## Eu2MgF6 [I4/mmm]
r2SCAN+U, with Eu²⁺ and U = 5 eV results
bottom of the unoccupied 4f states (r2SCAN+U): 14.9 eV
energy position of the topmost occupied 4f state from r²SCAN+U: 4.0 eV

## EuS3 [P-421m]
r2SCAN+U, with Eu²⁺ and U = 5 eV results
bottom of the unoccupied 4f states (r2SCAN+U): 9.6 eV
energy position of the topmost occupied 4f state from r²SCAN+U: -0.7 eV

## EuZr(BO3)2 [R-3c]
r2SCAN+U, with Eu²⁺ and U = 5 eV results
bottom of the unoccupied 4f states (r2SCAN+U): 13.3 eV
energy position of the topmost occupied 4f state from r²SCAN+U: 2.4 eV

## Li2SrEuF6 [R32]
r2SCAN+U, with Eu²⁺ and U = 5 eV results
bottom of the unoccupied 4f states (r2SCAN+U): 14.9 eV
energy position of the topmost occupied 4f state from r²SCAN+U: 3.9 eV

## Eu2Pd4PtAu [P4/mmm]
r2SCAN+U, with Eu²⁺ and U = 5 eV results
bottom of the unoccupied 4f states (r2SCAN+U): 9.3 eV
energy position of the topmost occupied 4f state from r²SCAN+U: -0.4 eV

## α-Eu2GeS4
r2SCAN+U, with Eu²⁺ and U = 5 eV results
bottom of the unoccupied 4f states (r2SCAN+U): 10.7 eV
energy position of the topmost occupied 4f state from r²SCAN+U: 0.5 eV

## Eu3HF5 [Amm2]
r2SCAN+U, with Eu²⁺ and U = 5 eV results
bottom of the unoccupied 4f states (r2SCAN+U): 12.7 eV
energy position of the topmost occupied 4f state from r²SCAN+U: 2.3 eV

## Eu2SbI [R-3m]
r2SCAN+U, with Eu²⁺ and U = 5 eV results
bottom of the unoccupied 4f states (r2SCAN+U): 9.0 eV
energy position of the topmost occupied 4f state from r²SCAN+U: -1.5 eV

## EuMgHF3 [Cmc21]
r2SCAN+U, with Eu²⁺ and U = 5 eV results
bottom of the unoccupied 4f states (r2SCAN+U): 12.8 eV
energy position of the topmost occupied 4f state from r²SCAN+U: 2.0 eV

## Eu2MgPBr3 [P-3m1]
r2SCAN+U, with Eu²⁺ and U = 5 eV results
bottom of the unoccupied 4f states (r2SCAN+U): 9.8 eV
energy position of the topmost occupied 4f state from r²SCAN+U: -0.5 eV

## Eu2IBrF2 [P4/nmm]
r2SCAN+U, with Eu²⁺ and U = 5 eV results
bottom of the unoccupied 4f states (r2SCAN+U): 11.5 eV
energy position of the topmost occupied 4f state from r²SCAN+U: 0.9 eV

## EuGa2H8 [C2/m]
r2SCAN+U, with Eu²⁺ and U = 5 eV results
bottom of the unoccupied 4f states (r2SCAN+U): 11.4 eV
energy position of the topmost occupied 4f state from r²SCAN+U: 1.0 eV